crystal; space group; system; functional; surface formation energy [J/m2]
Cd₂HgSTe₂; Imm2; (010) surface plane, 6.7-Å-thick slab; PET-MAD-S 1.6+D3(BJ) (machine-learned potential); 0.39
SiGeO₄; Cmmm; (010) surface plane, 15.5-Å-thick slab; PBE; 0.94